- N_O point defect close to the interface of amorphous Al₂O₃ on amorphous InGaZnO₄, site with 2 Al and 2 In neighbors in amorphous Al₂O₃, 0.4 Å away from interface 2: HSE06 (remark: one site in one model; a metastable level; includes a wider rearrangement of the stack; not converged with the cell's size; an unsure charge correction; this method missed its lab check; includes rebonding) 1D configuration coordinate offset ΔQ, charge states +4/+3 12.9 amu^½ Å